Calculated properties

## Nb6FeBi2 (P-62m), -4.5% biaxial strain parallel to (11-20), zero out-of-plane strain
r²SCAN+rVV10+SOC results
average DOS within approximately ±0.2 eV of the Fermi level: 0.633 states/eV per atom

## BaAg2GeS3Se (P21), (100) biaxial strain, ε = -1%
HSE06 hybrid DFT results
atomic volume: 25 A^3/atom

## CsTiSe2 (C2/c), -3% biaxial strain parallel to (100), zero out-of-plane strain
HSE06 hybrid DFT results
calculated Eg: 1.8 eV

## HfCuPb (P63/mmc)
r2SCAN meta-GGA results
atomic volume: 19 A^3/atom

## HfTaSnTe6 (P3m1), uniaxially strained by +1% along [11-20]
rev-vdW-DF2 results
average DOS within approximately ±0.2 eV of the Fermi level: 0.593 states/eV per atom
E_strained − E_unstrained: 0.493 meV per atom
σ_uniaxial (tensile > 0): 0.575 GPa

## Sc5GaTe4 (I4/m), at 0.5 GPa
SCAN results
calculated Eg: 0.0 eV

## C4H9N5 (C2/c), (001) biaxial strain, ε = -1.5%
rVV10 results
E_strained − E_unstrained: 0.467 meV per atom
⟨σ∥⟩ (tension positive): -0.621 GPa

## KMnBiCl6 (P312), spins alternating (0001) planes
DFT (PBEsol) results
atomic volume: 30 A^3/atom